Calculated properties

r²SCAN run on BaMg₂Zn₂ in I4/mmm, no. 139 finished: Ba 5p electron count per atom (filled states) = 6.0, barium 5p band centre (filled states only, Fermi level at zero) = -13.73 eV, Zn 3d electron count per atom (filled states) = 10, zinc 3d band centre (filled states only, Fermi level at zero) = -7.31 eV
r²SCAN run on Rb₂CuBrF₆ in I4/mmm, no. 139 finished: Rb 4p electron count per atom (filled states) = 6.0, DOS-weighted average of E − E_VBM over occupied Rb 4p states = -8.83 eV, Cu 3d electron count per atom (filled states) = 8.9, DOS-weighted average of E − E_VBM over occupied Cu 3d states = -2.54 eV, Br 4p electron count per atom (filled states) = 4.4, DOS-weighted average of E − E_VBM over occupied Br 4p states = -1.55 eV
r²SCAN run on Sr₂V₂O₇ in Cmc2₁, no. 36 finished: V 3d electron count per atom (filled states) = 2.9, DOS-weighted average of E − E_VBM over occupied V 3d states = -4.22 eV, O 2p electron count per atom (filled states) = 4.9, DOS-weighted average of E − E_VBM over occupied O 2p states = -2.94 eV
r²SCAN run on YHgTl in P3̄m1, no. 164 finished: Y 4d electron count per atom (filled states) = 2.2, yttrium 4d band centre (filled states only, Fermi level at zero) = -2.35 eV, Hg 5d electron count per atom (filled states) = 9.9, mercury 5d band centre (filled states only, Fermi level at zero) = -8.01 eV, Tl 6s electron count per atom (filled states) = 1.3, thallium 6s band centre (filled states only, Fermi level at zero) = -7.24 eV
r2SCAN+rVV10 run on SrYNiTe₃ in C2/m, no. 12 finished: Y 4d electron count per atom (filled states) = 2.0, Ni 3d electron count per atom (filled states) = 8.9, nickel 3d band centre (filled states only, Fermi level at zero) = -1.77 eV, Te 5s electron count per atom (filled states) = 1.8, tellurium 5s band centre (filled states only, Fermi level at zero) = -11.45 eV, Te 5p electron count per atom (filled states) = 4.8
r²SCAN run on LaHSe in P6₃/mmc, no. 194 finished: La 5d electron count per atom (filled states) = 1.9, La 4f electron count per atom (filled states) = 0.2, DOS-weighted average of E − E_VBM over occupied La 4f states = -0.82 eV, H 1s electron count per atom (filled states) = 1.1, DOS-weighted average of E − E_VBM over occupied H 1s states = -1.63 eV, Se 4p electron count per atom (filled states) = 4.6
r²SCAN run on Ti₄Ni₃Pt₂ in C2/m, no. 12 finished: Ti 3d electron count per atom (filled states) = 2.9, titanium 3d band centre (filled states only, Fermi level at zero) = -2.21 eV, Ni 3d electron count per atom (filled states) = 8.8, nickel 3d band centre (filled states only, Fermi level at zero) = -2.08 eV, Pt 5d electron count per atom (filled states) = 8.9, platinum 5d band centre (filled states only, Fermi level at zero) = -4.43 eV
r²SCAN run on La₃CoIn in C2/m, no. 12 finished: In 5s electron count per atom (filled states) = 1.2, indium 5s band centre (filled states only, Fermi level at zero) = -5.36 eV, In 5p electron count per atom (filled states) = 2.1, indium 5p band centre (filled states only, Fermi level at zero) = -1.42 eV
r²SCAN run on RhPd₅Sn₂ in Pbam, no. 55 finished: Sn 5p electron count per atom (filled states) = 2.4, tin 5p band centre (filled states only, Fermi level at zero) = -4.13 eV
r²SCAN run on FeNiP in P6̄2m, no. 189 finished: Fe 3d electron count per atom (filled states) = 6.7, iron 3d band centre (filled states only, Fermi level at zero) = -3.09 eV, Ni 3d electron count per atom (filled states) = 8.8, nickel 3d band centre (filled states only, Fermi level at zero) = -2.95 eV, P 3p electron count per atom (filled states) = 3.9, phosphorus 3p band centre (filled states only, Fermi level at zero) = -5.88 eV
r2SCAN+rVV10 run on La₂AgAlTe₅ in Cmc2₁, no. 36 finished: Ag 4d electron count per atom (filled states) = 9.9, DOS-weighted average of E − E_VBM over occupied Ag 4d states = -3.66 eV, La 5d electron count per atom (filled states) = 1.9, La 4f electron count per atom (filled states) = 0.2, DOS-weighted average of E − E_VBM over occupied La 4f states = -1.38 eV, Al 3p electron count per atom (filled states) = 1.9
r²SCAN run on Cu₄AgZn₈ in I4/mmm, no. 139 finished: Cu 3d electron count per atom (filled states) = 9.8, copper 3d band centre (filled states only, Fermi level at zero) = -3.49 eV, Ag 4d electron count per atom (filled states) = 9.9, silver 4d band centre (filled states only, Fermi level at zero) = -4.85 eV, Zn 3d electron count per atom (filled states) = 10, zinc 3d band centre (filled states only, Fermi level at zero) = -7.71 eV
r²SCAN run on Sc3Ir4Sn in R-3m finished: Sc 3d electron count per atom (filled states) = 1.9, scandium 3d band centre (filled states only, Fermi level at zero) = -3.23 eV, Ir 5d electron count per atom (filled states) = 8.1, iridium 5d band centre (filled states only, Fermi level at zero) = -3.27 eV, Sn 5s electron count per atom (filled states) = 1.3, tin 5s band centre (filled states only, Fermi level at zero) = -9.18 eV
r2SCAN+rVV10 run on CuP2Se in Pbca finished: Cu 3d electron count per atom (filled states) = 9.7, DOS-weighted average of E − E_VBM over occupied Cu 3d states = -2.69 eV, P 3p electron count per atom (filled states) = 3.4, Se 4p electron count per atom (filled states) = 4.5, DOS-weighted average of E − E_VBM over occupied Se 4p states = -3.25 eV
r2SCAN+rVV10 run on KLiTlI₃ in P2₁/m, no. 11 finished: K 3p electron count per atom (filled states) = 6.0, DOS-weighted average of E − E_VBM over occupied K 3p states = -13.13 eV, Tl 6s electron count per atom (filled states) = 2.0, DOS-weighted average of E − E_VBM over occupied Tl 6s states = -3.76 eV, Tl 6p electron count per atom (filled states) = 0.9, I 5p electron count per atom (filled states) = 5.5
r²SCAN run on La₄Au in I4/mmm, no. 139 finished: La 5d electron count per atom (filled states) = 2.2, lanthanum 5d band centre (filled states only, Fermi level at zero) = -1.05 eV, La 4f electron count per atom (filled states) = 0.1, lanthanum 4f band centre (filled states only, Fermi level at zero) = -0.88 eV, Au 5d electron count per atom (filled states) = 9.5, gold 5d band centre (filled states only, Fermi level at zero) = -4.81 eV
r²SCAN run on Sr₃Cu₂Al₇ in R3̄m, no. 166 finished: Cu 3d electron count per atom (filled states) = 9.7, copper 3d band centre (filled states only, Fermi level at zero) = -3.48 eV, Al 3p electron count per atom (filled states) = 2.6, aluminum 3p band centre (filled states only, Fermi level at zero) = -2.66 eV
r²SCAN run on Y₅Rh₂In in I4/mcm, no. 140 finished: Y 4d electron count per atom (filled states) = 1.9, yttrium 4d band centre (filled states only, Fermi level at zero) = -1.91 eV, Rh 4d electron count per atom (filled states) = 8.4, rhodium 4d band centre (filled states only, Fermi level at zero) = -2.59 eV, In 5s electron count per atom (filled states) = 1.2, indium 5s band centre (filled states only, Fermi level at zero) = -5.79 eV
r²SCAN run on SrSi in Cmcm finished: Si 3p electron count per atom (filled states) = 3.6, silicon 3p band centre (filled states only, Fermi level at zero) = -2.42 eV
r²SCAN run on VCuZn in I4mm finished: V 3d electron count per atom (filled states) = 4.1, vanadium 3d band centre (filled states only, Fermi level at zero) = -1.49 eV, Cu 3d electron count per atom (filled states) = 9.7, copper 3d band centre (filled states only, Fermi level at zero) = -3.29 eV, Zn 3d electron count per atom (filled states) = 10, zinc 3d band centre (filled states only, Fermi level at zero) = -7.50 eV
r²SCAN run on Ca₂Ir₄Ge₃Sb in P4̄m2, no. 115 finished: Ir 5d electron count per atom (filled states) = 8.2, iridium 5d band centre (filled states only, Fermi level at zero) = -3.05 eV, Ge 4s electron count per atom (filled states) = 1.5, germanium 4s band centre (filled states only, Fermi level at zero) = -9.51 eV, Ge 4p electron count per atom (filled states) = 3.0, germanium 4p band centre (filled states only, Fermi level at zero) = -4.14 eV
r²SCAN run on Fe2SbTe3 in Pm finished: Fe 3d electron count per atom (filled states) = 7.0, iron 3d band centre (filled states only, Fermi level at zero) = -1.93 eV, Sb 5s electron count per atom (filled states) = 1.7, antimony 5s band centre (filled states only, Fermi level at zero) = -9.65 eV, Sb 5p electron count per atom (filled states) = 3.3, antimony 5p band centre (filled states only, Fermi level at zero) = -3.51 eV
r²SCAN run on LaMnFeSi2 in I-4m2 finished: Fe 3d electron count per atom (filled states) = 6.7, iron 3d band centre (filled states only, Fermi level at zero) = -2.59 eV, Si 3p electron count per atom (filled states) = 3.2, silicon 3p band centre (filled states only, Fermi level at zero) = -3.01 eV
r²SCAN run on PtZnAl in Cmcm, no. 63 finished: Pt 5d electron count per atom (filled states) = 9.2, platinum 5d band centre (filled states only, Fermi level at zero) = -3.99 eV, Zn 3d electron count per atom (filled states) = 10, zinc 3d band centre (filled states only, Fermi level at zero) = -7.84 eV, Al 3p electron count per atom (filled states) = 2.5, aluminum 3p band centre (filled states only, Fermi level at zero) = -4.17 eV
r2SCAN+rVV10 run on BaCeAuSe2S in Cmcm finished: Ba 5p electron count per atom (filled states) = 6.0, DOS-weighted average of E − E_VBM over occupied Ba 5p states = -13.73 eV, Ce 5d electron count per atom (filled states) = 1.9, Ce 4f electron count per atom (filled states) = 1.3, DOS-weighted average of E − E_VBM over occupied Ce 4f states = -0.25 eV, Au 5d electron count per atom (filled states) = 9.6
r²SCAN run on Pd₆AuSb in P4/mmm, no. 123 finished: Pd 4d electron count per atom (filled states) = 9.4, palladium 4d band centre (filled states only, Fermi level at zero) = -2.51 eV, Au 5d electron count per atom (filled states) = 9.7, gold 5d band centre (filled states only, Fermi level at zero) = -4.13 eV, Sb 5s electron count per atom (filled states) = 1.6, antimony 5s band centre (filled states only, Fermi level at zero) = -10.02 eV
r²SCAN run on Zr₃CoNiPdAl₃ in P6̄, no. 174 finished: Zr 4d electron count per atom (filled states) = 3.1, zirconium 4d band centre (filled states only, Fermi level at zero) = -2.28 eV, Co 3d electron count per atom (filled states) = 7.8, cobalt 3d band centre (filled states only, Fermi level at zero) = -2.03 eV, Ni 3d electron count per atom (filled states) = 8.9, nickel 3d band centre (filled states only, Fermi level at zero) = -2.24 eV
r²SCAN run on La₂Pd₃PtIn₂ in P3m1, no. 156 finished: Pt 5d electron count per atom (filled states) = 9.0, platinum 5d band centre (filled states only, Fermi level at zero) = -3.26 eV, In 5s electron count per atom (filled states) = 1.2, indium 5s band centre (filled states only, Fermi level at zero) = -6.02 eV, In 5p electron count per atom (filled states) = 2.0, indium 5p band centre (filled states only, Fermi level at zero) = -2.76 eV
r2SCAN+rVV10 run on NpCl₂F₅ in P1̄, no. 2 finished: F 2p electron count per atom (filled states) = 5.3, DOS-weighted average of E − E_VBM over occupied F 2p states = -4.77 eV
r²SCAN run on Fe2HfSn in Fm-3m finished: Sn 5p electron count per atom (filled states) = 3.1, tin 5p band centre (filled states only, Fermi level at zero) = -3.75 eV
r²SCAN run on La₂Pd₃PtAs₄ in P4̄m2, no. 115 finished: Pt 5d electron count per atom (filled states) = 9.0, platinum 5d band centre (filled states only, Fermi level at zero) = -3.50 eV, As 4s electron count per atom (filled states) = 1.6, arsenic 4s band centre (filled states only, Fermi level at zero) = -11.60 eV, As 4p electron count per atom (filled states) = 3.5, arsenic 4p band centre (filled states only, Fermi level at zero) = -4.01 eV
r2SCAN+U run on CeNi(BO₃)₂ in R3̄, no. 148 finished: Ce 5d electron count per atom (filled states) = 1.3, DOS-weighted average of E − E_VBM over occupied Ce 5d states = -3.69 eV, Ce 4f electron count per atom (filled states) = 0.8, DOS-weighted average of E − E_VBM over occupied Ce 4f states = -1.53 eV, Ni 3d electron count per atom (filled states) = 8.2, DOS-weighted average of E − E_VBM over occupied Ni 3d states = -2.12 eV